Computed values

[r2SCAN+rVV10] ThBiSb (space group Pnma): density = 10.20 g/cm³, energy above competing phases = 48 meV/atom, cohesive energy = 4.69 eV/atom, states at Fermi level = 0.10 per eV per atom
[r2SCAN] half-Heusler MgAgSb: density = 6.11 g/cm³, energy above competing phases = 20 meV/atom, cohesive energy = 2.64 eV/atom, states at Fermi level = 0.12 per eV per atom
[PBEsol] Li4W3O8 (space group R3m): density = 8.33 g/cm³, energy above competing phases = 28 meV/atom
[r2SCAN] Tb12P3Se10 (space group R3): density = 7.52 g/cm³, energy above competing phases = -4 meV/atom, states at Fermi level = 0.35 per eV per atom
[r2SCAN] Co4Sn6Te3S3 (space group P-1), without spin polarization: density = 6.87 g/cm³, cohesive energy = 3.61 eV/atom
[r2SCAN] CdGeP2 (space group Pna21): density = 4.56 g/cm³, cohesive energy = 3.10 eV/atom; vs measured: CdGeP2 (chalcopyrite, I-42d): density 4.48 g/cm³
[r2SCAN] Li4Mg2GaAl (space group Cmm2): density = 2.06 g/cm³, energy above competing phases = 12 meV/atom, cohesive energy = 2.21 eV/atom, states at Fermi level = 0.28 per eV per atom
[r2SCAN+rVV10] Al5Pb2Te2 (space group P4/m): density = 6.04 g/cm³, energy above competing phases = 176 meV/atom, cohesive energy = 3.36 eV/atom, states at Fermi level = 0.30 per eV per atom
[r2SCAN+U] Mg2Ni3O8 (space group C2/m): density = 4.68 g/cm³, energy above competing phases = 74 meV/atom
[r2SCAN] Li6CaPb2Bi (space group Immm): density = 4.87 g/cm³, cohesive energy = 2.33 eV/atom, states at Fermi level = 0.628 per eV per atom
[r2SCAN] CaHfNi2BiSb (space group P-4m2): density = 8.98 g/cm³, energy above competing phases = 50 meV/atom, cohesive energy = 4.42 eV/atom
[r2SCAN+rVV10] Ba(BrO3)2·H2O (space group Cc): density = 4.07 g/cm³, energy above competing phases = 80 meV/atom, cohesive energy = 3.36 eV/atom; vs measured: Ba(BrO3)2(H2O) (C2/c): density 3.99 g/cm³ (printed as specific gravity)
[r2SCAN+rVV10] Rb8Ge4Sb4O3S13I4 (space group P1): density = 3.74 g/cm³, energy above competing phases = 57 meV/atom, cohesive energy = 3.51 eV/atom
[r2SCAN+U] BaCuO2 (space group P3121): density = 5.86 g/cm³, energy above competing phases = 86 meV/atom
[r2SCAN] Li2TiO2 (space group R3m): density = 3.64 g/cm³, energy above competing phases = 214 meV/atom, cohesive energy = 4.84 eV/atom
[r2SCAN] AuSbS2 (space group C2/c): density = 5.81 g/cm³, energy above competing phases = 26 meV/atom, cohesive energy = 3.17 eV/atom
[r2SCAN+rVV10] Li2MgGeTe4 (space group I-4): density = 4.17 g/cm³, energy above competing phases = 25 meV/atom, cohesive energy = 3.09 eV/atom
[r2SCAN+U] PbBiFeTiO6 (space group R3): density = 8.07 g/cm³, energy above competing phases = 24 meV/atom
[r2SCAN+U] tetragonal Ba2YCu3O6 (space group P4/mmm): density = 6.12 g/cm³, energy above competing phases = -10 meV/atom; vs measured: density 6.19 g/cm³ (tetragonal oxygen-defect perovskite, single crystal, X-ray density from cell, single-crystal X-ray diffraction)
[r2SCAN] MgAl2SiAs4 (space group Pmn21): density = 3.64 g/cm³, energy above competing phases = 9 meV/atom, cohesive energy = 3.65 eV/atom
[r2SCAN+rVV10] KNaZn2As2 (space group P-3m1): density = 4.06 g/cm³, energy above competing phases = 3 meV/atom, cohesive energy = 2.48 eV/atom
[r2SCAN] Mg15Ti2O14NF4 (space group Pm): density = 3.66 g/cm³, energy above competing phases = 21 meV/atom, cohesive energy = 5.34 eV/atom, states at Fermi level = 0.04 per eV per atom
[r2SCAN] GaAl2BO6 (space group Pnma): density = 4.47 g/cm³, energy above competing phases = 13 meV/atom, cohesive energy = 6.15 eV/atom
[PBEsol] Y2PtO5 (space group C2/m): density = 7.00 g/cm³, energy above competing phases = 78 meV/atom
[r2SCAN] ZnGaGeN3 (space group Cm): density = 6.08 g/cm³, energy above competing phases = 29 meV/atom, cohesive energy = 4.17 eV/atom
[r2SCAN+U] CaThV2O8 (space group C2/c): density = 4.88 g/cm³, energy above competing phases = 8 meV/atom
[r2SCAN] HgAs2 (space group P21/c): density = 7.04 g/cm³, cohesive energy = 2.03 eV/atom, states at Fermi level = 0.027 per eV per atom
[r2SCAN] AgPa3N4S2 (space group R3m): density = 8.91 g/cm³, energy above competing phases = 1 meV/atom, cohesive energy = 6.49 eV/atom
[r2SCAN+rVV10] Al4GeSiTe2 (space group P3m1): density = 3.68 g/cm³, cohesive energy = 3.80 eV/atom
[PBEsol] Sr3Y3N5 (space group Cm): density = 5.00 g/cm³, energy above competing phases = 95 meV/atom
[r2SCAN+rVV10] Na4Li7CuP4 (space group P-43m): density = 2.33 g/cm³, cohesive energy = 2.71 eV/atom
[r2SCAN+D4] WO2(SeO3) (space group P21/c): density = 5.90 g/cm³, energy above competing phases = 33 meV/atom